{"compound": "hafnium silicate (HfSiO4)", "space_group": "I41/amd, tetragonal", "system": "nitrogen dopant on an oxygen site, charge 0, spin 1/2, about Cs symmetry, nucleus: O with 1 Si at 1.62 Å and 2 Hf at 2.11 to 2.28 Å, 2.85 Å from the atom with the most spin, mean of 2 alike", "method": "r2SCAN on HSE06 geometries", "¹⁷O NQCC [MHz]": -2.69, "local spin population from Voronoi analysis [electrons]": 0.009}
{"compound": "monoclinic hafnia", "system": "nitrogen dopant on an oxygen site, charge +2, spin 1/2, on the O site with 3 Hf at a mean 2.08 Å, about C1 symmetry, nucleus: O with 3 Hf at 2.05 to 2.11 Å, 2.71 Å from the atom with the most spin", "method": "r2SCAN on HSE06 geometries", "¹⁷O NQCC [MHz]": -0.76, "local spin population from Voronoi analysis [electrons]": 0.031}